formula & symmetry & method & G-modulus [GPa] & E [GPa] & transverse contraction ratio & density [g cm⁻³] & bulk modulus −V(∂P/∂V) [GPa] & A_U \\
\hline
CaZnSnO4 & Imma & r2SCAN & 30.5 & 85.1 & 0.39 & 5.18 & 134 & 4.9 \\
ordered ZrSb0.25As0.25P0.5 & P-6m2 & r2SCAN & 77.2 & 193 & 0.25 & 6.36 & 127 & 0.62 \\
LaPtCuAl5 & Imm2 & r2SCAN & 61.6 & 154 & 0.25 & 6.10 & 104 & 0.10 \\
C8H8NO9Pr & P-1 & r²SCAN+rVV10 & 14.6 & 37.9 & 0.30 & 2.63 & 29.5 & 2.4 \\
Sc2PtAg & P4/mmm & r2SCAN & 38.3 & 103 & 0.35 & 8.68 & 112 & 0.31 \\
AgAsF6 & R-3 & r2SCAN & 6.5 & 17.2 & 0.33 & 4.40 & 16.5 & 11 \\
KVO2(SO4)·H2O & P212121 & r2SCAN & 18.8 & 47.2 & 0.26 & 2.73 & 31.7 & 0.48 \\
Hf2V3Co & R-3m & r2SCAN & 68.6 & 182 & 0.33 & 10.2 & 174 & 0.28 \\